reaction Rh(CH2CHCHCH2)(Cp)* → Rh(CH2CHCHCH2)* + (Cp)* on Rh(111) precovered with 5.7 NH per nm², 1.57 nm² of surface per periodic cell by r2SCAN+rVV10//rev-vdW-DF2 (remark: the same calculation in rev-vdW-DF2 missed its lab check on clean surfaces' barriers; the slab's lower magnetic state isn't used) => transition-state energy referenced to the vapour-phase reactant -1.37 eV, ETS(covered) − ETS(clean), both relative to the gas phase 1.91 eV
the reaction SiH3CH3* → SiH2CH3* + H* on Si-terminated NiSi2(111) precovered with 7.8 CO per nm², 1.15 nm² cell by r2SCAN+rVV10//rev-vdW-DF2 (remark: the same calculation in rev-vdW-DF2 missed its lab check on clean surfaces' barriers; the layer has a lower arrangement that the search missed; the surface itself rearranges; the layer is metastable) => transition-state energy referenced to the vapour-phase reactant 0.13 eV
breakdown of Al(CH3)F2 already adsorbed on platinum (111) into AlF2* and CH3* by optB88-vdW//rev-vdW-DF2 (remark: the same calculation in rev-vdW-DF2 missed its lab check) => transition-state energy referenced to the vapour-phase reactant -1.72 eV
decomposition of *Ir(CH2CHCH2)(CO)3 to *Ir(CH2CHCH2)(CO)2 and *CO on NH-modified Ir(111) (NH coverage 5.6 nm⁻²), 1.61 nm² of surface per periodic cell by optB88-vdW//rev-vdW-DF2 (remark: the same calculation in rev-vdW-DF2 missed its lab check on clean surfaces' barriers; the layer has a lower arrangement that the search missed; the layer rearranges into a higher form than its reference, and a lower one may exist; the search may have missed a lower arrangement of the layer) => transition-state energy referenced to the vapour-phase reactant -2.70 eV
reaction Co(acac)3* → Co(acac)2* + acac* on Co/Si-terminated CoSi(100) precovered with 2.6 CH3 per nm², 1.56 nm² cell, acac: acetylacetonate by RPBE//rev-vdW-DF2 (remark: the surface itself rearranges; any barrier to entering the layer is left out; DFT didn't follow the whole path; an earlier saddle may be higher) => transition-state energy referenced to the vapour-phase reactant 2.72 eV
MoOCl4(ads) → MoCl4(ads) + O(ads) on Mo3Si(110) (Si termination, H precoverage 14.8 nm⁻²), 1.35 nm² of surface per periodic cell by r2SCAN+rVV10//rev-vdW-DF2 (remark: the same calculation in rev-vdW-DF2 missed its lab check on clean surfaces' barriers; the saddle has no imaginary mode on a rigid slab; the layer rearranges into a higher form than its reference, and a lower one may exist; any barrier to entering the layer is left out; the saddle is mainly another motion than the bond's breaking) => transition-state energy referenced to the vapour-phase reactant -2.75 eV
the reaction Al(CH3)2Cl* → Al(CH3)2* + Cl* on Al/Rh-terminated RhAl(110) precovered with 11.9 F per nm², 1.01 nm² cell by optB88-vdW//rev-vdW-DF2 (remark: the same calculation in rev-vdW-DF2 missed its lab check on clean surfaces' barriers; the layer has a lower arrangement that the search missed; the surface itself rearranges; may include a further rebuilding of the surface; any barrier to entering the layer is left out) => transition-state energy referenced to the vapour-phase reactant -1.67 eV
step HCOOH* → CHOH* + O* on p-cymene-precovered Ru(0001) (0.6 p-cymene/nm²), 1.59 nm² cell, cymene: p-cymene by optB88-vdW//rev-vdW-DF2 (remark: the same calculation in rev-vdW-DF2 missed its lab check on clean surfaces' barriers; any barrier to entering the layer is left out) => transition-state energy referenced to the vapour-phase reactant -0.28 eV
surface reaction SiH3N(CH3)2_ad → SiH2N(CH3)2_ad + H_ad on Si-terminated WSi2(112) (tetragonal phase) in the presence of 12.9 coadsorbed O per nm², 1.24 nm² of surface per periodic cell by r2SCAN+rVV10//rev-vdW-DF2 (remark: the same calculation in rev-vdW-DF2 missed its lab check on clean surfaces' barriers; the surface itself rearranges; may include a further rebuilding of the surface; any barrier to entering the layer is left out) => transition-state energy referenced to the vapour-phase reactant -0.28 eV
the reaction Al(CH3)2Cl* → Al(CH3)2* + Cl* on Al-terminated Al3Ti(110) precovered with 6.4 I per nm², 1.4 nm² cell by optB88-vdW//rev-vdW-DF2 (remark: the same calculation in rev-vdW-DF2 missed its lab check on clean surfaces' barriers; the layer has a lower arrangement that the search missed; the saddle has no imaginary mode on a rigid slab; the surface itself rearranges; counts from the reactant's rearranged layer; the top may be too high, as its layer is in a higher form than the reactant's) => transition-state energy referenced to the vapour-phase reactant 0.16 eV
the reaction Si3H8* → SiH3SiHSiH3* + H* on Si-terminated tetragonal MoSi2(112) precovered with 8.1 Cl per nm², 1.24 nm² cell by RPBE//rev-vdW-DF2 (remark: the layer has a lower arrangement that the search missed; the surface itself rearranges; the layer rearranges into a higher form than its reference, and a lower one may exist; may include a further rebuilding of the surface) => transition-state energy referenced to the vapour-phase reactant 3.03 eV, ETS(covered) − ETS(clean), both relative to the gas phase 2.33 eV
the reaction SiH2Cl2* → SiH2Cl* + Cl* on Ni/Si-terminated NiSi(111) precovered with 1.7 CH2CHCH2 per nm², 1.16 nm² cell by RPBE//rev-vdW-DF2 (remark: any barrier to entering the layer is left out; the saddle is mainly another motion than the bond's breaking) => transition-state energy referenced to the vapour-phase reactant 0.59 eV
O atom transfer from adsorbed MoOCl3 to the Si-terminated Mo5Si3(110) surface, leaving MoCl3* by r2SCAN+rVV10//rev-vdW-DF2 (remark: the same calculation in rev-vdW-DF2 missed its lab check; the barrier may be far too high, as the path may not begin at the reactant's lowest pose) => transition-state energy referenced to the vapour-phase reactant -2.91 eV
the reaction CH3OH* → CH3O* + H* on Mo(110) precovered with 3.6 PF3 per nm², 1.12 nm² cell by r2SCAN+rVV10//rev-vdW-DF2 (remark: the same calculation in rev-vdW-DF2 missed its lab check on clean surfaces' barriers; any barrier to entering the layer is left out) => transition-state energy referenced to the vapour-phase reactant -0.80 eV
elementary step SiClF3* → SiF3* + Cl* at the Co/Si-terminated (110) surface of CoSi2 by RPBE//rev-vdW-DF2 => transition-state energy referenced to the vapour-phase reactant 1.00 eV
the reaction IrF6* → IrF5* + F* on Al/Ir-terminated IrAl(110) precovered with 6.8 CH3 per nm², 1.02 nm² cell by RPBE//rev-vdW-DF2 (remark: the saddle has no imaginary mode on a rigid slab; any barrier to entering the layer is left out) => transition-state energy referenced to the vapour-phase reactant -1.51 eV
the reaction Al(N(CH3)2)3* → Al(N(CH3)2)2* + N(CH3)2* on Al/Ni-terminated NiAl(110) precovered with 1.2 iPr-dad per nm², 1.64 nm² cell, iPr-dad: 1,4-diisopropyl-1,4-diazabutadiene by optB88-vdW//rev-vdW-DF2 (remark: the same calculation in rev-vdW-DF2 missed its lab check on clean surfaces' barriers; any barrier to entering the layer is left out) => transition-state energy referenced to the vapour-phase reactant -1.32 eV
the reaction Ti(N(CH3)2)2Cl2* → Ti(N(CH3)2)Cl2* + N(CH3)2* on Al-terminated γ-TiAl(110) precovered with 6.6 H per nm², 1.37 nm² cell by r2SCAN+rVV10//rev-vdW-DF2 (remark: the same calculation in rev-vdW-DF2 missed its lab check on clean surfaces' barriers; the energy of spin polarization is rev-vdW-DF2's; counts from the reactant's rearranged layer; the slab's lower magnetic state isn't used) => transition-state energy referenced to the vapour-phase reactant -1.94 eV, ETS(covered) − ETS(clean), both relative to the gas phase -0.19 eV
the reaction SiI3OCH(CH3)2* → SiI2OCH(CH3)2* + I* on Si/Ti-terminated C54-TiSi2(131) (axes a < b < c) by optB88-vdW//rev-vdW-DF2 (remark: the same calculation in rev-vdW-DF2 missed its lab check; it probably has a faster way to split; the top lies below the separated reactants or products) => transition-state energy referenced to the vapour-phase reactant -2.99 eV
reaction Ru(dmbd)(CO)3* → Ru(CO)3* + dmbd* on Al-terminated RuAl(100) precovered with 14.9 Al per nm², 1.61 nm² cell, dmbd: 2,3-dimethylbutadiene by optB88-vdW//rev-vdW-DF2 (remark: the same calculation in rev-vdW-DF2 missed its lab check on clean surfaces' barriers; the barrier may be far too high, as the path may not begin at the reactant's lowest pose; the layer is metastable; only an estimate, as no saddle converged; further bonds break past the saddle) => transition-state energy referenced to the vapour-phase reactant -0.95 eV
reaction SiH2I2* → SiH2I* + I* on Si-terminated IrSi(011) (axes b < a < c) precovered with 2.5 CH2CHCH2 per nm², 1.57 nm² of surface per periodic cell by optB88-vdW//rev-vdW-DF2 (remark: the same calculation in rev-vdW-DF2 missed its lab check on clean surfaces' barriers; any barrier to entering the layer is left out; the saddle is mainly another motion than the bond's breaking) => transition-state energy referenced to the vapour-phase reactant 0.20 eV
Ni(CH2CHCH2)2(ads) → Ni(CH2CHCH2)(CH2CCH2)(ads) + H(ads) on Ni-terminated δ-Ni2Si(100) (axes b < a < c), I-precovered at 4.8 nm⁻², 1.05 nm² of surface per periodic cell by optB88-vdW//rev-vdW-DF2 (remark: the same calculation in rev-vdW-DF2 missed its lab check on clean surfaces' barriers; the barrier may be too high, as the path starts above the reactants' lowest state; the layer rearranges into a higher form than its reference, and a lower one may exist) => transition-state energy referenced to the vapour-phase reactant 0.57 eV
reaction TaBr5* → TaBr4* + Br* on Si-terminated TaSi2(10-12) precovered with 6.5 Br per nm², 1.53 nm² of surface per periodic cell by RPBE//rev-vdW-DF2 (remark: only an estimate, as no saddle converged) => transition-state energy referenced to the vapour-phase reactant 2.02 eV
Al(CH3)2Cl* → Al(CH3)2* + Cl* on Br-precovered Al/Sc-terminated Al3Sc(111) (7.7 Br/nm²), 1.16 nm² of surface per periodic cell by r2SCAN+rVV10//rev-vdW-DF2 (remark: the same calculation in rev-vdW-DF2 missed its lab check on clean surfaces' barriers; the saddle has no imaginary mode on a rigid slab; any barrier to entering the layer is left out; the saddle is mainly another motion than the bond's breaking) => transition-state energy referenced to the vapour-phase reactant 0.47 eV